Simulation summary

monoclinic HZO in P2_1, O-site F, an ordered alloy, on the 2a site with 2 Zr + 1 Hf + 1 O neighbours at a mean 2.21 Å, in the growth that favours it most, with chemical potentials relative to the elements of -4.97 eV for F and -5.42 eV for O / r2SCAN with HSE06 band edges + a polaron self-interaction correction (remark: not checked against measurements) / charge-state 0 formation energy (EF at the VB maximum): 0.73 eV
monoclinic zirconia in P2_1/c, Zr-site Ce, in the growth that favours it most, with chemical potentials relative to the elements of -4.6 eV for Ce and -4.67 eV for Zr / r2SCAN with HSE06 band edges (remark: not checked against measurements) / charge-state +2 formation energy (EF at the VB maximum): -0.09 eV / charge-state 0 formation energy (EF at the VB maximum): 0.81 eV / charge-state -1 formation energy (EF at the VB maximum): 4.58 eV / defect formation energy at mid-gap: 0.81 eV